| crystal | space group | functional | heat of formation [eV/atom] | measured |
|---|---|---|---|---|
| Sr2P7Cl | C2/c | r2SCAN+rVV10 | -0.9 | - |
| monoclinic Mg2Al | No. 12 | DFT (r2SCAN) | 0.0 | - |
| tetragonal CuAu6Al | No. 139 | DFT (r2SCAN) | -0.2 | - |
| rhombohedral RbNi2Se3 | No. 166 | DFT (r2SCAN) | -0.6 | - |
| orthorhombic Rb2Al2Si3S10 | No. 43 | r2SCAN+rVV10 | -1.1 | - |
| Ca2Cu4SnGe3 | P-4m2 | DFT (r2SCAN) | -0.3 | - |
| rhombohedral LaPd2Cu | No. 166 | DFT (r2SCAN) | -0.6 | - |
| orthorhombic Ti2GaGe3 | No. 38 | DFT (r2SCAN) | -0.5 | - |
| orthorhombic LaScS3 | No. 62 | DFT (r2SCAN) | -2.4 | - |
| Y3InO | P4/nmm | DFT (r2SCAN) | -1.5 | - |
| orthorhombic La3AlC3 | No. 51 | r2SCAN+rVV10 | -0.4 | - |
| orthorhombic Y3SiN | No. 63 | DFT (r2SCAN) | -1.1 | - |
| Sr3Ga2SbO9 | P-3m1 | DFT (r2SCAN) | -2.4 | - |
| orthorhombic SrLaAgS3 | No. 62 | DFT (r2SCAN) | -1.9 | - |
| Rb3Pm2SmO6 | C2/m | DFT (r2SCAN) | -2.8 | - |
| hexagonal YZnSi | No. 187 | DFT (r2SCAN) | -0.7 | - |
| Ba5In4 | C2/m | DFT (r2SCAN) | -0.5 | - |
| monoclinic Ca2ZrRuO6 | No. 14 | DFT (r2SCAN) | -2.8 | - |
| rock salt AgBr | - | DFT (r2SCAN) | -0.5 | formation enthalpy = -99.5 kJ/mol (cubic, 293 K) |
| monoclinic ordered LaGa1.5Al1.5 | No. 6 | DFT (r2SCAN) | -0.6 | - |
| ThRh2Ge2 | I4/mmm | DFT (r2SCAN) | -0.9 | - |
| hexagonal Mg6PtGa2 | No. 189 | DFT (r2SCAN) | -0.4 | - |
| rhombohedral CoIn(BO3)2 | No. 148 | r2SCAN+U | -2.1 | - |
| tetragonal Li2RaSiS4 | No. 121 | DFT (r2SCAN) | -1.6 | - |